At the r2SCAN+rVV10 level, As2 In1 Li1 Sr1 [C2/m] shows a calculated band gap of 0.5 eV.
According to DFT-r2SCAN, In1 Pd4 Zn3 [R-3m] has a unscreened plasma energy of free electrons of 7.16 eV, a least unscreened plasma energy over polarisations of 7.06 eV, a lowest plasmon of 11.68 eV, a plasmonic quality −ε1/ε2 at 633 nm of 1.4, a sunlight absorbed by an opaque piece of 27 % and a daylight through a 10 nm film of 50 %.
At the r2SCAN+rVV10 level, Bi3 In3 Sr2 [Pmmm] shows an interband ε2 (0.5 eV) of 90, an interband ε2 (0.75 eV) of 75, an interband ε2 (1 eV) of 57, an interband ε2 (1.25 eV) of 41, an interband ε2 (1.5 eV) of 30 and an interband ε2 (2 eV) of 20.
At the DFT-r2SCAN level, Ag2ZnAlS4 [I-4] shows a states at the Fermi level of 0.79 per eV per atom.